* bare a-Al2O3, reaction Ru(EtCp)2 → Ru(EtCp)* + EtCp* (Ru(EtCp)2 = bis(ethylcyclopentadienyl)ruthenium) at a full inhibitor layer of aniline (bound by aniline → C6H6N* + H*; 2.7 per nm²), less one molecule per cell,, in-plane cell area 1.11 nm²: optB88-vdW//r2SCAN+rVV10 (remark: not checked against measurements; an unconfirmed saddle; crowded by its periodic images; one patch of a glass that a learned potential made) activation barrier relative to the adsorbed state 4.04 eV
* clean Co(0001) surface, reaction Ru(chd)(CO)3 → C9H7O3Ru* + H* (by C-H scission; Ru(chd)(CO)3 = tricarbonyl(1,3-cyclohexadiene)ruthenium), 0.84 nm² slab cell, gas phase at 10 Pa: transition-state theory on optB88-vdW//r2SCAN+rVV10 (remark: r2SCAN+rVV10 missed its lab check on sticking probabilities; a higher saddle may lie on the way; a lower path may exist; assumes that the H is carried off; with estimated vibrations) log10 of net reaction events per site per second at 150 °C, disregarding competing reactions 4.2, log10 of net reaction events per site per second at 250 °C, disregarding competing reactions 4.2, log10 of net reaction events per site per second at 350 °C, disregarding competing reactions 4.1, log10 of net reaction events per site per second at 450 °C, disregarding competing reactions 4.1
* OH/H-terminated Si0.5Ge0.5(100) (Si-OH and Ge-H on every dimer, alternating from side to side along the row), inhibitor layer of butanethiol (bound by BuSH → C4H9S* + H*, opening a bond of the surface), in-plane cell area 1.22 nm²: r2SCAN+rVV10 (remark: this method missed its lab check on layers' densities and losses; one more molecule would fit; this layer may not form) saturation coverage θ_sat (filled until no sites remain or further molecules gain over 0.5 eV less than the first) 1.6 molecules per nm²
* pristine (100) surface of TiN, MoCl5 adsorbed on a full inhibitor layer of diethyl sulfide (bound by Et2S → C2H5S* + C2H5*; 2.2 per nm²), less one molecule per cell,, 1.78 nm² slab cell, gas phase at 10 Pa: transition-state theory on r2SCAN+rVV10 (remark: not checked against measurements; its electronic state is in doubt; with estimated vibrations) base-10 logarithm of the equilibrium fractional coverage of the intact adsorbate at 400 °C, without reactions 0.0
* a-HfO2 with an OH site density of 6.7 sites/nm², reaction C8H11O3Si* + H2O → C8H12O3Si + OH* at a full inhibitor layer of trimethoxy(phenyl)silane (bound by SiPh(OMe)3 + H* → SiC8H11O2* + CH4O; 2.5 per nm²), in-plane cell area 1.19 nm²: r2SCAN+rVV10 (remark: an unconfirmed saddle; one patch of a glass that a learned potential made) Bader charge of the reacting H atom at the transition state 0.64 e
* bare Cu(110), MoCl5 adsorbed on a full inhibitor layer of (dimethylamino)trimethylsilane (bound by SiMe3(NMe2) → SiC5H14N* + ½ H2; 1.9 per nm²), less one molecule per cell,, 1.08 nm² cell: transition-state theory on r2SCAN+rVV10 (remark: not checked against measurements; the inhibitors move aside, over an unknown barrier; with estimated vibrations) activation energy of non-dissociative desorption at 400 °C (Arrhenius) 5.40 eV, lg(A/s⁻¹) for desorption of the undissociated molecule, T = 400 °C 18.3, base-10 logarithm of the rate constant for desorption of the intact molecule in s⁻¹ at 250 °C -33.7, base-10 logarithm of the rate constant for desorption of the intact molecule in s⁻¹ at 400 °C -22.1, base-10 logarithm of the rate constant for desorption of the intact molecule in s⁻¹ at 550 °C -14.8
* bare Ru(0001), RuO4 adsorbed on a full inhibitor layer of 1-hexyne (bound by BuCCH → C6H9* + ½ H2; 6.3 per nm²), 1.57 nm² cell, gas at 10 Pa: transition-state theory on rev-vdW-DF2//r2SCAN+rVV10 (remark: not checked against measurements; the adsorbed precursor is ionized, so this holds only at about one per cell; with estimated vibrations) base-10 logarithm of the equilibrium fractional coverage of the intact adsorbate at 250 °C, without reactions -5.5
* a-Si3N4 with 4.3 NH2/nm² and 4.3 NH/nm², reaction Ru(tmm)(CO)3 → Ru(tmm)(CO)2* + CO (Ru(tmm)(CO)3 = tricarbonyl(trimethylenemethane)ruthenium) at a full inhibitor layer of 1,2-ethanedithiol (bound by ethanedithiol + NH2* → C2H5S2* + NH3; 3.4 per nm²), less one molecule per cell,, in-plane cell area 1.16 nm²: r2SCAN+rVV10 (remark: not checked against measurements; an unconfirmed saddle; its edge-sharing tetrahedra may be unusually reactive; one patch of a glass that a learned potential made; the reference layer relaxed to a lower form; the slab has a lower form) E_TS relative to the separated reactants 1.37 eV, change in transition-state energy on inhibition, inhibited minus uninhibited, most favourable site on each surface 0.45 eV
* clean W(110) surface, reaction Ta(NMe2)5 → Ta(NMe2)4* + NMe2* (Ta(NMe2)5 = pentakis(dimethylamido)tantalum) at a full inhibitor layer of aniline (bound by aniline → C6H6N* + ½ H2; 2.7 per nm²), less one molecule per cell,, in-plane cell area 1.48 nm²: optB88-vdW//r2SCAN+rVV10 (remark: not checked against measurements) E_TS relative to the separated reactants 0.73 eV, activation barrier relative to the adsorbed state 1.97 eV, change in transition-state energy on inhibition, inhibited minus uninhibited, most favourable site on each surface 2.68 eV
* AlN(0001), with NH2 on three in four of the top Al atoms and NH3 on the rest, carrying the product of N-H* + Ru(EtCp)(dmpd) → N-Ru(EtCp)* + Hdmpd, H2 adsorbed, 1.00 nm² slab cell, gas phase at 10 Pa: transition-state theory on optB88-vdW//r2SCAN+rVV10 (remark: not checked against measurements; the polar slab has an unscreened field; the precursor's own reaction is doubtful) base-10 logarithm of the equilibrium fractional coverage of the intact adsorbate at 250 °C, without reactions -6.0
* Mo(110) + (2×1)-O(3-fold hollow) at θ = 1/2, reaction Hf(NEtMe)4 → Hf(NEtMe)3* + NEtMe* (Hf(NEtMe)4 = tetrakis(ethylmethylamido)hafnium), in-plane cell area 1.12 nm²: r2SCAN+rVV10 (remark: not checked against measurements) ΔE_r for forming the adsorbed products from the non-interacting reactants -2.87 eV
* bare CoSi2(111) with the surface stacking sequence Si/Co/Si, reaction [C4H9S]* + MoCl5 → Cl* + [C4H9S]MoCl4 at a full inhibitor layer of butanethiol (bound by BuSH → C4H9S* + H*; 3.6 per nm²), 1.10 nm² slab cell, gas phase at 10 Pa: transition-state theory on r2SCAN+rVV10 (remark: not checked against measurements; each molecule is taken to wait as the bound ion; other bonds change too; the adsorbed precursor is ionized, so this holds only at about one per cell; with estimated vibrations) log10 of net reaction events per site per second at 250 °C, disregarding competing reactions -5.8, log10 of net reaction events per site per second at 400 °C, disregarding competing reactions -2.5, log10 of net reaction events per site per second at 550 °C, disregarding competing reactions -2.3
* Si(100)-2×1 fully covered by H–Si–Si–NH2 dimers with the same orientation along the row, reaction N-H* + HfCp(NMe2)3 → N-Hf(C5H5)(NMe2)2* + HNMe2 (HfCp(NMe2)3 = (cyclopentadienyl)tris(dimethylamido)hafnium), in-plane cell area 1.18 nm²: r2SCAN+rVV10 length of the new Hf-N bond in the product 2.09 Å
* a-SiO2 with an OH site density of 4.1 sites/nm², reaction C2F3O2* + H2 → CF3COOH + H* at a full inhibitor layer of CF3COOH (bound by CF3COOH + OH* → C2O2F3* + H2O; 3.4 per nm²), in-plane cell area 1.45 nm²: r2SCAN+rVV10 (remark: this method missed its lab check on layers' densities and losses; one patch of a glass that a learned potential made; the slab has a lower form) activation barrier relative to the adsorbed state 1.86 eV, E_TS relative to the separated reactants 1.77 eV, ΔE_r for forming the adsorbed products from the non-interacting reactants 0.54 eV, reaction energy from the separated reactants to the separated products 1.09 eV, desorption energy E_des of the gas-phase product 0.55 eV
* GaN(0001), with OH on three in four of the top Ga atoms and H2O on the rest, inhibitor layer of aniline (bound by aniline + OH* → C6H6N* + H2O), 1.05 nm² cell, 1.0 molecules per nm²: r2SCAN+rVV10 (remark: sensitive to the site; some protons have moved; the slab has a lower form; this layer may not form) surface coverage θ from the molecules' van der Waals radii 0.29, diameter of the largest opening between the molecules 6.8 Å, mean height of the topmost atoms of the molecules above the surface 4.5 Å
* amorphous Ta2O5 with 4.7 OH per nm², carrying the product of Ru(PhEt)(Et-chd) → RuC8H12* + C8H10* (and then C8H10 leaves to the gas), reaction Ru(Et-chd)* + H2 → Ru(H2)* + Et-chd (with the co-reactant's H-H bond parted), in-plane cell area 1.27 nm²: r2SCAN+rVV10 (remark: one patch of a glass that a learned potential made; the precursor's own reaction is doubtful; the slab has a lower form) TS imaginary frequency (lower bound) 165 cm⁻¹, zero-point vibrational energy (ZPVE) correction to the transition-state energy vs separated reactants 0.12 eV